First-principles data

formula  case  method  remark  q for all EF within the Si band gap [e]
O vacancy with added 2 H near the interface of SiO2 on Si(001) (model 2)  0.2 Å into the amorphous SiO2 from interface 1  TASK  one site in one model; shallow levels aren't counted  0.00
interstitial O near the interface of HfO2/SiO2 on Si(110)  1.1 Å into the amorphous SiO2 from interface 1, the upper (110) face of Si against SiO2, bonded to 2 Si at charge 0, bonded to 2 Si at charge -2  DFT-HSE06  one site in one model; shallow levels aren't counted; the defect moves or rebonds away from this site  0.00